DFT results

PBEsol gives SnMgP₂O₈ [C2/m] a volume of 11.5 Å³ per atom.
PBEsol gives P substituting for C in Ta4GaAlC2 [P-6m2] (1 in 8) (remark: doubtful) a substitution energy of 2.28 eV.
r2SCAN gives a silicon substitutional on phosphorus (Si_P) (next to 1 Al and 3 Ga) in Al₃Ga₂N₃P₂ [R3m] (1 in 8) a density of states within about 0.4 eV of the Fermi level of 0.090 states/eV per atom.
r2SCAN+D3(BJ) gives ordered W₀.₅Mo₀.₅S₀.₅Te₁.₂₅Se₀.₂₅ [Cm] a mean distance from Mo to its 6 nearest neighbours of 2.633 Å.
HSE06 predicts that the beta1-trinickel silicide(311) surface (4.2 Å film) (remark: doubtful: it includes the strain energy of another functional's geometry) has a surface energy of 2.23 J/m².
HISS gives a slab cut parallel to the (100) plane of Mg-Zn-Al compound Mg₂Zn₂Al (about 13 Å thick (on the ordered crystal's own axes)) a calculated band gap of 0.00 eV.
r2SCAN+D3(BJ) gives the (110) facet of Sr-Ag-Bi compound SrAgBi [F4̄3m] (5.0 Å film) an ionization potential of 3.39 eV.
r2SCAN+D3(BJ) gives neutral lithium at an interstitial site (Liᵢ) in ordered Cd₀.₂₅Zn₀.₇₅S₀.₇₅Se₀.₂₅ [Amm2] (32-atom cell) a calculated widest gap near the Fermi level of 1.644 eV and a calculated gap between filled and empty levels of 0.000 eV.
HSE06 predicts that the (10-10) surface of CoIn [P6/mmm] (10.4 Å film) has a calculated band gap of 0.00 eV.
HSE06 gives the (11-20) surface of PdPbF6 [R-3m] (3.7 Å film) an ionization potential of 9.38 eV.
PBEsol+DMFT gives iron germanide (Fe₅Ge) [P3̄m1] a largest lasting moment of a d shell in the paramagnet of 2.350 μB and a largest instantaneous moment of a d shell of 2.626 μB.
PBEsol+DMFT predicts that a nickel substitutional on cobalt (Ni_Co) (12-fold site) in antiperovskite tetracobalt nitride (1 in 32) has a largest lasting moment of a d shell in the paramagnet of 1.735 μB and a largest instantaneous moment of a d shell of 1.914 μB.
PBEsol+DMFT predicts that a sheet of SnMoSe4 [Cm] (1 layer) has a calculated band gap of 0.00 eV.
HSE06 gives CsRbTc2F12 [R-3m] a calculated band gap of 1.24 eV.
DD-PBE0 gives Zn2TiO4 [P4322] a calculated widest gap near the Fermi level of 4.550 eV and a calculated gap between filled and empty levels of 4.550 eV. When Zn2TiO4 (cubic inverse spinel, Fd-3m) is measured, the optical gap is 3.44 eV (direct Tauc plot, phase assigned within multiphase powder, diffuse reflectance Tauc plot).
r2SCAN predicts that the (100) facet of Y-Cu compound Y₃Cu₂ [Cmmm] (4.4 Å film) has a surface energy of 1.16 J/m².
PBEsol gives a gallium substitutional on copper (Ga_Cu) in distrontium cuprate (Sr₂CuO₃) [Immm] (1 in 5) a substitution energy of -1.13 eV.
PET-OMat-S (machine-learned potential) gives Mo₃Si₄C₇ [R3m] an elastic constant C44 of 53.75 GPa and a Poisson's ratio (Hill average) of 0.325.
r2SCAN gives the (100) facet of Ba-In-Ir-Sn compound BaIn₂Ir₄Sn₄ [I4̄2m] (10.6 Å film) a mean distance to the nearest neighbour of 2.701 Å, a distance between the film's outermost nuclei of 9.960 Å and a shortest distance between two atoms of 2.559 Å.
HSE06 predicts that a selenium substitutional on tellurium (Se_Te) in ordered SnS₀.₅Te₀.₅ [Pmc2₁] (1 in 8) has a calculated widest gap near the Fermi level of 0.628 eV and a calculated gap between filled and empty levels of 0.628 eV.
PBEsol gives the (110) facet of W-Pd-Ag compound WPd₂Ag [P4/mmm] (7.9 Å film) a work function of 4.64 eV.
r2SCAN predicts that a neutral indium-on-cobalt antisite defect (In_Co) in indium cobalt fluoride (InCoF₆) [R3̄] (32-atom cell) (remark: doubtful: the cells may differ in a second way, such as a distortion that only some of them made, so their differences needn't come from the stated change) has a density of states within about 0.4 eV of the Fermi level of 0.042 states/eV per atom.
HSE06 predicts that the Ti-Nb compound Ti₁₃Nb₃ [Amm2] has a density of states within about 0.4 eV of the Fermi level of 0.773 states/eV per atom.
r2SCAN gives a neutral gallium vacancy (V_Ga) (4-fold site) in La-Ag-Zn-Ga compound La₂Ag₄ZnGa₃ [P4̄m2] (30-atom cell, from the pure elements) a defect formation energy of 1.37 eV.
optPBE-vdW predicts that the (110) facet of hafnium zirconium niobium nitride (HfZr₃NbN₅) [I4mm] (6.8 Å film) (remark: doubtful: it includes the strain energy of another functional's geometry) has a surface energy of 1.60 J/m².
HSE06 gives the neutral zinc self-interstitial (Znᵢ) in Zn₃STe₂ [C222] (24-atom cell) a largest shift of a host atom of 1.744 Å.
HSEsol gives the CdCu₂GeSSe₃(010) surface [Cm] (16.0 Å film) an electron affinity of 4.56 eV.
r2SCAN predicts that a lead substitutional on gallium (Pb_Ga) (site 1 of 4) in ordered In₀.₅Ga₀.₅P₀.₁₂₅Sb₀.₈₇₅ [Pm] (1 in 8) has a lattice constant a of 6.299 Å, a lattice constant b of 4.463 Å, a lattice constant c of 17.89 Å, a mean distance from the doped site to its 4 nearest neighbours of 2.962 Å and a change in volume per atom of 2.657 %.
rVV10 gives a bismuth substitutional on selenium (Bi_Se) (next to 2 Ge and 1 Sn) in a sheet of ordered Sn₀.₅Ge₀.₅Se (1 in 16) (remark: doubtful) a work function of 4.16 eV.
PET-OMat-S (machine-learned potential) gives Al₂In₂Sc₄ON₇ [Cm] (middle pair) an interaction energy of the pair (negative for attraction) of 0.554 eV.
HSEsol gives the (101̄0) facet of Mo-Co compound MoCo₅ [P6̄2m] (7.5 Å film) a calculated band gap of 0.00 eV.
LDA gives a sheet of HfZr2TiS8 [Pm] (2 layers) an ionization potential of 6.39 eV.